Formula & Symmetry & Case & Theory & Remark & Result \\
\hline
Ga₂TeSe₄ & I4/m, tetragonal & hole carriers & HSE06+SOC & - & S (900 K, doping 1e+18 cm⁻³) 766 μV/K; S (900 K, doping 1e+19 cm⁻³) 568 μV/K; S (900 K, doping 1e+20 cm⁻³) 371 μV/K; S (900 K, doping 1e+21 cm⁻³) 187 μV/K \\
Sr₅Si₂As & I4/mcm, tetragonal & - & DFT-r2SCAN & - & calculated direct band gap 0.44 eV \\
NiAs-type BaO & - & yttrium on the barium site (YBa), under the most favorable growth conditions for the defect & r2SCAN with HSE06 band edges & further charges may be stable & formation energy (EF = Eg/2) -0.56 eV \\
PtIn₃Ga₃Ge₂ & P6̄2m, hexagonal & - & DFT-r2SCAN & - & zz component of the Pt electric-field-gradient tensor in its principal axis system 5.00 ×10²¹ V/m²; η of the EFG at Pt 0.00 \\